At the v2-sregTM level, SrAl (C2/m) shows a DOS within ~0.4 eV of EF of 0.702 states/eV per atom.
According to r2SCAN+rVV10, Cu substituting for Fe in Sr3CaFe4O12 (P4/mmm) (1 in 8) (remark: doubtful) has a DOS within ~0.4 eV of EF of 0.131 states/eV per atom, a spin polarization near EF of 23.75 %, a total spin moment ms of the cell of 24.92 μB and a maximum spin magnetic moment on a single atom of 3.155 μB.
According to HSE06 hybrid DFT, the neutral O vacancy (site 1 of 3) in SnAl2O4 (Ama2) (42-atom supercell) has an average nearest-neighbor outward relaxation at the defect site of -0.233 Å and a largest displacement magnitude among host-lattice atoms of 0.258 Å.
At the r2SCAN+D3(BJ) level, S on the O site in Ra2YOsO6 (Fm-3m) (1 out of 18) (remark: not the ground state) shows a total spin moment ms of the cell of 9 μB and a maximum spin magnetic moment on a single atom of 1.611 μB.
According to r2SCAN meta-GGA, neutral antisite Pt on the Cu sublattice (site 1 of 6) in Pt2Cu3 (Pm) (30-atom supercell) has an average nearest-neighbor outward relaxation at the defect site of 0.036 Å and a largest displacement magnitude among host-lattice atoms of 0.075 Å.
At the MACE-MPA-0+D3(BJ) (machine-learned potential) level, the (110) surface of Ba2Zr3O8 (C2/m) (11.5 Å film) shows a surface energy σ of 0.94 J m-2.
At the DFT (PBEsol) level, YPd2Au8 (C2/m) shows an enthalpy of formation of -0.30 eV atom⁻¹.
At the DFT (PBEsol) level, the (110) Zr4MnRh3 surface (P4/mmm) (9.1-Å-thick slab) shows a vacuum work function of 4.07 eV.
At the PET-OMat-S+D3(BJ) (machine-learned potential) level, Na2ScSbSe3S (Pm) shows a G_Hill of 29.11 GPa, a Young's modulus (Voigt–Reuss–Hill average) of 72.11 GPa, a highest Γ-point phonon frequency of the simulation cell of 275.1 cm-1, a mixing enthalpy with respect to P2/m Na2ScSbSe4 and P2/m Na2ScSbS4 of 3.763 meV per atom, a Voigt-Reuss-Hill Poisson ratio ν_VRH of 0.239 and a longitudinal sound speed in the polycrystalline material of 4.412 km s⁻¹.
According to PBEsol+SOC, I on the Se site in rock-salt scandium monoselenide (Fm-3m) (1 out of 16) has a DOS within ~0.4 eV of EF of 0.659 states/eV per atom.
According to r2SCAN meta-GGA, Ni3Sb2As2 (P2_1/c) has a DOS within ~0.4 eV of EF of 0.479 states/eV per atom.
At the r2SCAN meta-GGA level, a (0001) slab of Cu2Sn3 (thickness ≈ 13 Å, Sb substituted for the outermost Sn) (remark: doubtful) shows a vacuum work function of 4.74 eV.